{"compound": "amorphous SiO2 with 4.1 OH/nm²", "system": "MoO2Cl2 adsorbed on a full inhibitor layer of 2,2,6,6-tetramethyl-3,5-heptanedione (enol) (bound by Hthd + OH* → C11H19O2* + H2O; 1.4 per nm²), simulation cell cross-section 1.45 nm²", "method": "optB88-vdW//r2SCAN+rVV10", "remark": "not checked against measurements; one patch of a glass that a learned potential made; the reference layer relaxed to a lower form; the slab has a lower form", "molecular ΔE_ads (negative for binding) [eV]": -0.68}
{"compound": "melt-quenched amorphous InGaZnO4 (quench rate 270 K/ps)", "system": "O atom (neighbours Ga at 1.86 Å (which has 5 O), Ga at 1.87 Å (3 O), Zn at 1.95 Å (5 O); 3.23 Å from the defect) at an O vacancy (charge 0; the missing O was bonded to 1 In, 2 Ga and 1 Zn; nearest metals Ga at 1.5 Å, Zn at 1.7 Å, Ga at 2.4 Å, In at 2.5 Å and In at 3.5 Å), broadening of 1 eV, energy axis shifted so the ZnO peak matches experiment", "method": "r2SCAN with a full core hole", "remark": "such values missed their lab check; a learned potential made the glass", "rising-edge energy at 0.25 Mb in the O K-edge absorption spectrum [eV]": 532.40, "O K-edge XAS intensity-weighted average energy (IWAE, 528–548 eV) [eV]": 538.75, "energy of the 1st of 3 peaks in the oxygen K-edge X-ray absorption spectrum [eV]": 535.4, "O K-edge absorption peak energy (2nd of 3 peaks) [eV]": 539.5, "O K-edge absorption peak energy (3rd of 3 peaks) [eV]": 541.9}